Simulation summary

Q: What does r2SCAN meta-GGA give for Al2GaTi (space group P4/mmm, tetragonal)?
A: The net magnetic moment is 0.00 μB/atom.

Task: estimate the r2SCAN meta-GGA result for PdOsNb6 (space group I4/mmm, tetragonal).
Answer: net magnetic moment 0.00 μB/atom

Q: What does r²SCAN+rVV10 give for ZrHf2O (space group Cc, monoclinic)?
A: The net magnetic moment is 0.00 μB/atom.

Task: estimate the r2SCAN meta-GGA result for TaTbO4 (space group I4_1/a, tetragonal) (remark: 4f moments left out).
Answer: net magnetic moment 0.00 μB/atom

Q: What does r²SCAN+rVV10 give for PbAgTlAs2S5 (space group P-1, triclinic)?
A: The net magnetic moment is 0.00 μB/atom.

Q: What does r²SCANh give for NbCu24P7Se16S16 (space group Cm, monoclinic)?
A: The net magnetic moment is 0.00 μB/atom.

Task: estimate the DFT (PBEsol) result for MnP-type CrP.
Answer: net magnetic moment 0.00 μB/atom

Q: What does r2SCAN meta-GGA give for Y3MnNi8 (space group R3m)?
A: The net magnetic moment is 0.45 μB/atom.

Task: estimate the DFT-LDA result for Ni12BaB6 (space group R-3m, rhombohedral).
Answer: net magnetic moment 0.00 μB/atom

Task: estimate the r²SCAN+rVV10 result for GeNbSe6 (space group P-1).
Answer: net magnetic moment 0.00 μB/atom

Q: What does r2SCAN meta-GGA give for NbTi2O6 (space group P-31m, trigonal)?
A: The net magnetic moment is 0.11 μB/atom.

Q: What does r²SCANh give for wolframite-type MoMnO4 (space group P2/c, monoclinic)?
A: The net magnetic moment is 0.00 μB/atom.

Q: What does r²SCAN+rVV10 give for HfTe3 (space group Cmcm, orthorhombic)?
A: The net magnetic moment is 0.00 μB/atom.

Task: estimate the r2SCAN meta-GGA result for stannite Cu2HgGeS4 (space group I-42m).
Answer: net magnetic moment 0.00 μB/atom

Q: What does r2SCAN meta-GGA give for Zn3(BO3)(PO4) (space group Pna21)?
A: The net magnetic moment is 0.00 μB/atom.

Q: What does r2SCAN meta-GGA give for NaGeN (space group P6_3mc, hexagonal)?
A: The net magnetic moment is 0.00 μB/atom.

Q: What does r2SCAN meta-GGA give for SnPtBa (space group P2_13, cubic)?
A: The net magnetic moment is 0.00 μB/atom.

Task: estimate the r2SCAN meta-GGA result for ZrIr7N16 (space group P1).
Answer: net magnetic moment 0.00 μB/atom

Task: estimate the r²SCAN+rVV10 result for CdAu2Sm2 (space group P4/mbm, tetragonal) (remark: 4f moments left out).
Answer: net magnetic moment 0.00 μB/atom

Q: What does HSE06 hybrid DFT give for SrWN3 (space group P21/c)?
A: The net magnetic moment is 0.00 μB/atom.

Task: estimate the r²SCAN+rVV10 result for ZnLaCsS3 (space group Cmcm, orthorhombic).
Answer: net magnetic moment 0.00 μB/atom

Q: What does HSE06+D3 give for Ga3SiCN3 (space group Pm, monoclinic)?
A: The net magnetic moment is 0.00 μB/atom.

Task: estimate the r2SCAN meta-GGA result for Pd8Al (space group I4/mmm).
Answer: net magnetic moment 0.00 μB/atom

Q: What does r²SCANh give for AlGa15Mg8Si8As32 (space group I-4, tetragonal)?
A: The net magnetic moment is 0.00 μB/atom.

Task: estimate the HSEsol result for Hg8MgSr7S16 (space group P-1, triclinic).
Answer: net magnetic moment 0.00 μB/atom

Q: What does r²SCAN+rVV10 give for Mg4Hg11MnSe16 (space group I-42m) (remark: the magnetic order is undecided)?
A: The net magnetic moment is 0.16 μB/atom.

Task: estimate the r2SCAN meta-GGA result for Bi8Ni8MoY7 (space group F-43m, cubic).
Answer: net magnetic moment 0.12 μB/atom

Task: estimate the r²SCAN+rVV10 result for AlGaBaS4 (space group Fddd, orthorhombic).
Answer: net magnetic moment 0.00 μB/atom

Q: What does r2SCAN meta-GGA give for RhCa2Si2 (space group C2/m, monoclinic)?
A: The net magnetic moment is 0.00 μB/atom.

Q: What does r²SCAN+rVV10 give for Sc11Ge10 (space group I4/mmm, tetragonal)?
A: The net magnetic moment is 0.00 μB/atom.

Task: estimate the r2SCAN meta-GGA result for Ca3H5Cl (space group Cmcm).
Answer: net magnetic moment 0.00 μB/atom

Task: estimate the r2SCAN meta-GGA result for Mg2SiSe4 (space group Pnma, orthorhombic).
Answer: net magnetic moment 0.00 μB/atom